First-principles data

When a Pd-for-Ag substitution in Y₄AgIn in P4/mmm, tetragonal (1 in 4) is calculated with PET-OMat-S (machine-learned potential), the substitution energy is -0.91 eV.
When a Cl-for-Se substitution (next to 1 Cd and 3 Zn) in CdZnSe₂ in C2, monoclinic (1 in 18) is calculated with PET-OMat-S (machine-learned potential), the substitution energy is -0.07 eV.
We ran r²SCAN on Al substituting for Zn in CaZnGe in P63/mmc (1 in 8) and found that its substitution energy is 0.44 eV.
We ran HSE06 on an Ag-for-Zn substitution in kesterite-type Cu₂ZnSnS₄ (1 in 4) (remark: doubtful: it includes the strain energy of another functional's geometry) and found that its substitution energy is 2.21 eV.
When a Mg-for-Zn substitution (next to 3 In and 6 Sc) in ScZnIn in P31m, trigonal (1 in 9) is calculated with HSE06, the substitution energy is 0.52 eV.
We ran optB88-vdW on Al substituting for Ge (next to 2 Ge and 2 Si) in Sn2Ge3Si7 in Cm (1 in 9) (remark: doubtful: it includes the strain energy of another functional's geometry) and found that its substitution energy is 0.04 eV.
When H substituting for N (site 2 of 3) in Nb4VN5 in P-6m2 (1 in 20) is calculated with PBEsol, the substitution energy is 4.49 eV.
We ran r²SCAN on a Ga-for-Ni substitution in L12 PtNi₃ (1 in 24) and found that its substitution energy is -1.02 eV.
When a Cd-for-Al substitution in MgTi₂Ir₂Co₂Al in P-4m2, tetragonal (1 in 4) is calculated with r2SCAN+rVV10 (remark: doubtful: it includes the strain energy of another functional's geometry), the substitution energy is 2.56 eV.
We ran r²SCAN on an Al-for-Ge substitution in ZnGeSn₂O₆ in R3, rhombohedral (1 in 4) and found that its substitution energy is -4.91 eV.
When a Sn-for-Al substitution in Nb₆PtAl in Pm-3, cubic (1 in 4) is calculated with r²SCAN, the substitution energy is 0.39 eV.
We ran r2SCAN+rVV10 on Mn substituting for Cu in Hf3Cu2Al7 in C2/m (1 in 6) and found that its substitution energy is 0.39 eV.